First-principles data

| Crystal | System | Method | Remark | ¹⁷O quadrupole coupling constant (C_Q) [MHz] | Electric field gradient asymmetry parameter |
|---|---|---|---|---|---|
| low-density non-crystalline InGaZnO4 (mass density 5.53 g/cm³) | O atom (bonded to 1 In, 1 Ga and 1 Zn; 3.89 Å from the defect) at interstitial H (charge -1; as a hydroxyl; nearest metals Zn at 2.4 Å, Zn at 2.5 Å, Zn at 2.6 Å, In at 3.3 Å and Ga at 3.4 Å) | r²SCAN | such values missed their lab check; a learned potential made the glass; it may ionize in a larger cell; metals trap two of the electrons, and in HSE06 such forms are almost never as stable as charge +1; includes a lasting rearrangement of the glass; the sign means little, as η is near 1 | -5.20 | 0.91 |